First-principles data

C1 Cd1 F1 K1 O3 (P-6c2, #188), N_O, 1 out of 18 by r2SCAN → M_tot per cell 1 μ_B, maximum local spin moment 0.404 μ_B